DFT results

Task: estimate the HSE06 ΔSCF on r²SCAN+rVV10 geometries result for an F atom (bonded to Hf of the surface; accepting an H bond from N; one of 2 alike) of reacted XeF2 (split into Xe (with no bond to the surface) and 2 × F (on Hf)) on aminated monoclinic HfO2(001), with 3.8 bridging NH2 and 3.8 bridging OH per nm² (coverage 0.95 per nm²) (remark: not checked against measurements; the surface is metastable, as it has a lower form; other products may be lower).
Answer: F 1s XPS chemical shift referenced to the F atom bonded to Xe in the free XeF2 molecule -3.56 eV

Q: What does DFT-PBEsol give for the band of the bend of OH bonded to Si (the highest in wavenumber of 3 such; 2 modes per cell) at the reacting site after the step Ge-O-H* + HfCl4 → Ge-O-HfCl3* + HCl (earlier: GeCl4 binds at O-H and loses Cl as HCl, then H2O replaces the grafted group's Cl with OH, releasing HCl (three times)) on α-cristobalite SiO2(101) surface with 4.9 single silanol groups per nm² (1.6 nm² cell) (remark: not checked against measurements; the product may have lower forms; rough, from few k-points)?
A: The sum of the two in-plane components of the infrared intensity per cell is 170 km/mol.

Task: estimate the r²SCAN on r²SCAN+rVV10 geometries result for a surface O atom (bonded to 3 Ru, and to Hf of the adsorbate; 0.1 Å above the adsorbate-free surface's top heavy atom) beside intact adsorbed Hf(NEtMe)4 on (2×2)-O/Ru(0001) (0.25 ML, hcp hollow) (coverage 0.57 per nm²).
Answer: ground-state QTAIM charge of O -1.07 e and Bader charge on core-ionised O, counting the hole's positive charge -0.75 e

Task: estimate the r²SCAN on HSE06 geometries result for Si on the N site next to a Hf substitutional on Si in β-trisilicon tetranitride (charge -2, spin 1/2, on the N site with 3 Si at a mean 1.74 Å, about C1 symmetry, nucleus: N with 3 Si at 1.70 to 1.83 Å, 2.73 Å from the atom with the most spin).
Answer: ¹⁴N quadrupole coupling constant e²qQ/h -2.28 MHz and Voronoi atomic spin population ρ 0.027 electrons